First-principles data

PET-OMAD-S (machine-learned potential) run on BeCu2GeSe4 in I-42m finished: arithmetic mean of the Voigt and Reuss shear moduli = 33.59 GPa, VRH Young's modulus = 86.96 GPa, elastic stiffness coefficient c11 = 96.82 GPa, elastic stiffness coefficient c12 = 54.94 GPa, elastic stiffness coefficient c13 = 56.73 GPa, elastic stiffness coefficient c33 = 104.0 GPa
SevenNet-0 (machine-learned potential) run on MgAgAs-type LuNiSb finished: arithmetic mean of the Voigt and Reuss shear moduli = 35.09 GPa, VRH Young's modulus = 94.25 GPa, elastic stiffness coefficient c11 = 159.5 GPa, elastic stiffness coefficient c12 = 70.37 GPa, elastic stiffness coefficient c44 = 29.89 GPa, ν (Hill average) = 0.343
PET-OMAD-S (machine-learned potential) run on palladium indium chloride PdInCl6 in P-1 finished: arithmetic mean of the Voigt and Reuss shear moduli = 15.90 GPa, VRH Young's modulus = 40.19 GPa, ν (Hill average) = 0.264, vL (polycrystal) = 3.525 km/s, transverse elastic wave velocity in the polycrystal = 1.997 km/s, Debye temperature from elastic constants = 233.9 K
PBEsol run on yttrium gallium chloride YGaCl6 in Fm-3m finished: arithmetic mean of the Voigt and Reuss shear moduli = 20.57 GPa, VRH Young's modulus = 53.48 GPa, elastic stiffness coefficient c11 = 105.2 GPa, elastic stiffness coefficient c12 = 14.31 GPa, elastic stiffness coefficient c44 = 11.31 GPa
SevenNet-0 (machine-learned potential) run on Al3Ga3N5As in P3m1 finished: arithmetic mean of the Voigt and Reuss shear moduli = 20.81 GPa, VRH Young's modulus = 57.33 GPa, elastic stiffness coefficient c11 = 232.2 GPa, elastic stiffness coefficient c12 = 98.26 GPa, elastic stiffness coefficient c13 = 28.80 GPa, elastic stiffness coefficient c33 = 71.67 GPa
MACE-MPA-0 (machine-learned potential) run on cadmium mercury zinc telluride Cd3Hg2ZnTe6 in P3m1 finished: arithmetic mean of the Voigt and Reuss shear moduli = 12.89 GPa, VRH Young's modulus = 34.41 GPa, elastic stiffness coefficient c11 = 53.33 GPa, elastic stiffness coefficient c12 = 29.64 GPa, elastic stiffness coefficient c13 = 20.78 GPa, elastic stiffness coefficient c33 = 63.39 GPa
SevenNet-0 (machine-learned potential) run on Mn2IrCo2CuAl2 in Fmm2 finished: arithmetic mean of the Voigt and Reuss shear moduli = 27.84 GPa, VRH Young's modulus = 78.52 GPa, highest zone-center phonon frequency of the computed cell = 311.1 cm-1, energy relative to the P-4m2 ordering with 100% unlike pairs = -3.921 meV/atom, ν (Hill average) = 0.410, vL (polycrystal) = 4.568 km/s
PET-OMat-S (machine-learned potential) run on iridium cobalt ruthenium silicide IrCo2RuSi4 in Pmmm finished: arithmetic mean of the Voigt and Reuss shear moduli = 63.84 GPa, VRH Young's modulus = 174.6 GPa, ν (Hill average) = 0.367, vL (polycrystal) = 5.811 km/s, transverse elastic wave velocity in the polycrystal = 2.663 km/s, Debye temperature from elastic constants = 389.5 K